{"compound": "titanium disilicide (TiSi2)", "space_group": "Fddd, orthorhombic", "system": "tantalum atoms randomly occupying titanium lattice sites, defect-to-lattice-site ratio 11.9:100, corresponding to 36% of the titanium positions", "method": "r²SCAN on PBEsol geometries", "rough share of the projected density of states at the Fermi level (on Ti) [%]": 55, "rough share of the projected density of states at the Fermi level (on Si) [%]": 18, "rough share of the projected density of states at the Fermi level (on Ta) [%]": 27}
{"compound": "iridium (Ir)", "space_group": "Fm-3m, cubic", "system": "tantalum atoms randomly occupying iridium lattice sites, defect-to-lattice-site ratio 12.0:100", "method": "r²SCAN on PBEsol geometries", "rough share of the projected density of states at the Fermi level (on Ir) [%]": 93, "rough share of the projected density of states at the Fermi level (on Ta) [%]": 7}
{"compound": "zirconium nitride (ZrN)", "space_group": "Fm-3m, cubic", "system": "fluorine atoms randomly occupying nitrogen lattice sites, defect-to-lattice-site ratio 12.0:100, corresponding to 24% of the nitrogen positions", "method": "r²SCAN on PBEsol geometries", "remark": "many defects may have changed form on relaxing", "rough share of the projected density of states at the Fermi level (on Zr) [%]": 87, "rough share of the projected density of states at the Fermi level (on N) [%]": 11, "rough share of the projected density of states at the Fermi level (on F) [%]": 2}
{"compound": "tungsten (W)", "space_group": "Im-3m, cubic", "system": "palladium atoms randomly occupying tungsten lattice sites, defect-to-lattice-site ratio 12.0:100", "method": "r²SCAN on PBEsol geometries", "rough share of the projected density of states at the Fermi level (on W) [%]": 85, "rough share of the projected density of states at the Fermi level (on Pd) [%]": 15}
{"compound": "rhodium (Rh)", "space_group": "Fm-3m, cubic", "system": "magnesium atoms randomly occupying rhodium lattice sites, defect-to-lattice-site ratio 2.9:100", "method": "r²SCAN on PBEsol geometries", "rough share of the projected density of states at the Fermi level (on Rh) [%]": 100, "rough share of the projected density of states at the Fermi level (on Mg) [%]": 0.0}